Computed values

Calculations on L12 Pd3Ti (Pm-3m) with DFT-PBEsol (remark: without LO-TO splitting) yield a highest phonon wavenumber at q = 0 (without LO–TO splitting) of 219 cm^-1.
Calculations on ScGaAl2N4 (P-42m) (+2.4% biaxial strain in the (001) plane) with PW91 (remark: without LO-TO splitting) yield a highest phonon wavenumber at q = 0 (without LO–TO splitting) of 678 cm^-1.